DFT results

| formula | symmetry | method | density-of-states mass of the electrons in HSE06 [mₑ] |
|---|---|---|---|
| Aurivillius-phase SrBi2Ta2O9 | Cmc21 | HSE06 with spin-orbit coupling where it matters, at 300 K | 0.94 |
| monoclinic Ti4Sb2O11 | #15 | HSE06 with spin-orbit coupling where it matters, at 300 K | 2.58 |